Computed values

[r2SCAN+rVV10] bare (010) surface of NiSi (space group Pnma, b < a and b < c), Cl atom (bonded to Zr, and to 2 Ni of the surface) of intact adsorbed ZrCl4, adsorption density 0.89 nm⁻² (remark: the thin slab distorts; the surface is metastable, as it has a lower form; a bond of the surface opens): Cl–Zr bond length = 2.55 angstrom, length of the shortest bond from chlorine to surface nickel = 2.29 angstrom, longest Cl–Ni(surf) bond length = 2.31 angstrom, vertical distance above the highest heavy atom of the adsorbate-free surface = 1.9 angstrom
[RPBE] Ag at the Σ3 (112)[1-10] symmetric tilt grain boundary in bcc Mo, one solute atom per 0.73 nm² (remark: the same calculation in r2SCAN missed its lab check): min E_seg vs. substitutional solute in bulk Mo (E_seg < 0: segregation favored) = -0.36 eV
[HISS] near-interface O dangling-bond defect (O bonded to two Al) with additional H in a-Al2O3/monolayer MoS2, 2.0 Å deep in a-Al2O3, measured from interface 2 (remark: one site in one model; the defect moves or rebonds away from this site; a lower structure may be missing; a lower state of another sort isn't counted; not checked against measurements): binding energy (positive if bound) relative to a free H atom (Fermi level at the VBM of monolayer MoS2) = 4.93 eV
[DFT (r2SCAN)] Ta2Si in No. 140, off-center substitutional Cl at the Ta site: relaxation volume V_rel calculated with a supercell of 192 lattice sites = 4.4 Å³, shortest defect–Ta distance = 2.40 angstrom, Δr(Cl), displacement of the defect atom from the site centre = 1.04 angstrom, Bader net charge of the chlorine atom forming the defect = -0.87 e
[r2SCAN + one-dimensional multiphonon theory with HSE06 coupling] β-Si3N4, substitutional Bi on the Si site, total magnetization (μB): 0 for q = +1, 1 for q = 0 (remark: one charge is never the lowest (negative U); such values missed their lab check badly, and real capture can be far faster): direct multiphonon hole capture cross-section at room temperature, charge state 0 = 2e-17 cm²
[rev-vdW-DF2] elementary step CH3CHC* + * → CH2CHC* + H* on Ru(10-15) (remark: this method missed its lab check): forward barrier E_a,fwd, referenced to the adsorbed reactant = 0.08 eV
[ωB97M-V//ωB97X-D3(BJ)] the gas-phase dissociation SnMe(vinyl)⁻ → SnMe⁻ + C2H3 (remark: not checked against measurements): E_diss at 0 K = 2.82 eV
[HSE06 on r2SCAN geometries] amorphous In-Ga-Zn oxide (In:Ga:Zn = 1:3:2), H that isn't a hydroxyl's at an O vacancy holding one H (charge 0; with one electron trapped on metals) (remark: not checked against measurements; a learned potential made the glass; such forms are almost never the stable ones; some sites may ionize in a larger cell): isotropic ¹H hyperfine coupling (mean over the 6 sites where it's bonded to 1 Ga and 1 Zn) = 72 MHz